Ba2Pd5Pt5 in Pmmm
functional: r²SCAN
Fermi-level density of states: 0.66 per eV per atom

C16H15NOS in Cc
functional: r²SCAN+rVV10
2p orbital population per N atom (occupied states): 3.4
nitrogen 2p band centre (filled states only, valence band top at zero): -5.02 eV
3p orbital population per S atom (occupied states): 3.8
sulfur 3p band centre (filled states only, valence band top at zero): -3.21 eV